Simulation summary

## monoclinic YScIn$_{2}$N$_{4}$ [#12], -2.4% (001) biaxial strain
DFT (PBEsol) results
lowest zone-center optical phonon frequency (negative if imaginary): 115.4 cm⁻¹
average ε$_{∞}$: 8.896
directionally averaged long-wavelength refractive index: 2.983